## ErZrSbO5 (P2/c, no. 13)
DFT-r2SCAN results
V/N: 14.1 Å^3/atom

## HfMo2O5 (P-1)
DFT-r2SCAN results
V/N: 11.8 Å^3/atom